crystal, system, functional, remark, result
"hydroxylated monoclinic ZrO2(001) surface bearing 7.5 bridging OH/nm², after 7.5 OH/nm² were substituted by Br", "reaction OH(surface) + HBr(g) → Br(surface) + H2O(g), periodic surface cell, 1.07 nm² in area", (RPA+rSE)@PBEsol//r²SCAN+rVV10, not checked against measurements; rSE may overbind here, "cumulative average reaction energy up to this coverage, starting from zero 0.08 eV"
"W(110), with half a layer of O in threefold hollows (2×1), after adsorbing 7.1 Cl per nm²", "reaction Cl(g) → Cl(surface), 1.13 nm² cell", rev-vdW-DF2//r²SCAN+rVV10, "r2SCAN+rVV10 missed its lab check; a rebuilt layer, which a real surface needn't reach", "cumulative average reaction energy up to this coverage, starting from zero -3.36 eV"
"rearranged form of fluorinated α-Al2O3(1-102), with terminal F and bridging F, after replacing 0.8 O per nm² by 2 F each", "reaction O(surface) + 2 HF(g) → 2 F(surface) + H2O(g), periodic surface cell, 1.22 nm² in area", RPBE//r²SCAN+rVV10, "not checked against measurements; a rebuilt layer, which a real surface needn't reach", "cumulative average reaction energy up to this coverage, starting from zero -0.66 eV"
F-terminated Si(111) (one F per top Si atom) with 1.7 F per nm² additionally adsorbed, "reaction HF(g) → F(surface) + 1/2 H2(g), periodic surface cell, 1.15 nm² in area", RPBE//r²SCAN+rVV10, "r2SCAN+rVV10 missed its lab check on metals; a rebuilt layer, which a real surface needn't reach", "cumulative average reaction energy up to this coverage, starting from zero -0.14 eV"
"tetragonal SrTiO3(001) (TiO2 termination), clean at the outset, after O→F exchange of 7.4 O per nm² with 2 F per O removed", "reaction O(surface) + 2 HF(g) → 2 F(surface) + H2O(g), periodic surface cell, 1.21 nm² in area", RPBE//r²SCAN+rVV10, "not checked against measurements; a rebuilt layer, which a real surface needn't reach; the slab may be too thin", "cumulative average reaction energy up to this coverage, starting from zero -1.90 eV; average reaction energy from 5.0 per nm² to this coverage -1.69 eV"
"initially bare Rh(111), after adsorbing 24.1 F per nm²", "reaction HF(g) → F(surface) + 1/2 H2(g), 0.75 nm² cell", rev-vdW-DF2//r²SCAN+rVV10, "r2SCAN+rVV10 missed its lab check; a rebuilt layer, which a real surface needn't reach; r2SCAN+rVV10's magnetism here may be an artefact", "cumulative average reaction energy up to this coverage, starting from zero 0.61 eV"
"initially bare ZrN(100), after adsorbing 2.4 F per nm²", "reaction F(g) → F(surface), 0.84 nm² cell", r²SCAN+rVV10, not checked against measurements, "cumulative average reaction energy up to this coverage, starting from zero -6.10 eV"
"diamond(111), with one H on each top C atom, after adsorbing 4.6 H per nm²", "reaction 1/2 H2(g) → H(surface), periodic surface cell, 0.88 nm² in area", r²SCAN+rVV10, "this method missed its lab check on metals; a rebuilt layer, which a real surface needn't reach", "cumulative average reaction energy up to this coverage, starting from zero 0.79 eV; average reaction energy from 2.3 per nm² to this coverage 0.48 eV"
"initially bare Nb(110), after adsorbing 13.0 I per nm²", "reaction I(g) → I(surface), 0.92 nm² cell", RPBE//r²SCAN+rVV10, "r2SCAN+rVV10 missed its lab check; a rebuilt layer, which a real surface needn't reach", "cumulative average reaction energy up to this coverage, starting from zero -2.04 eV"
"initially bare Ir(100), after adsorbing 3.4 S per nm²", "reaction 1/2 S2(g) → S(surface), 1.18 nm² cell", rev-vdW-DF2//r²SCAN+rVV10, r2SCAN+rVV10 missed its lab check, "cumulative average reaction energy up to this coverage, starting from zero -3.56 eV; average reaction energy from 0.9 per nm² to this coverage -3.57 eV"
H/NbN(100) with 2.6 H atoms nm⁻² adsorbed on the originally clean surface, "reaction H(g) → H(surface), periodic surface cell, 0.78 nm² in area", RPBE//r²SCAN+rVV10, not checked against measurements, "cumulative average reaction energy up to this coverage, starting from zero -2.13 eV"
"rearranged form of fluorinated hexagonal La2O3(0001), with F, after replacing 5.0 O per nm² by 2 F each", "reaction O(surface) + 2 HF(g) → 2 F(surface) + H2O(g), 1.20 nm² cell", r²SCAN+rVV10, not checked against measurements, "cumulative average reaction energy up to this coverage, starting from zero -2.49 eV; average reaction energy from 3.3 per nm² to this coverage -2.59 eV"